Computed values

According to HISS, TaPd6Zn (space group P4/mmm) has a calculated band gap of 0.00 eV. According to PBEsol, Y3Ga2Sn2 (space group C2/m) has a calculated band gap of 0.00 eV. According to rVV10, a 2D sheet of CdAt2 (space group R-3m) (2 monolayers) has a calculated band gap of 1.39 eV. According to TASK, Mg2Pb2SnS5 (space group R-3m) has a calculated band gap of 0.62 eV.